DFT results

## gas-phase ion-pair formation e⁻ + Nb(O)HEt2 → Nb(O)HEt⁻ (rearranged) + C2H5⁺ + e⁻
B2GP-PLYP-D3(BJ)//ωB97X-D3(BJ) results
remark: not checked against measurements
thermochemical reaction threshold ΔE(0 K): 10.04 eV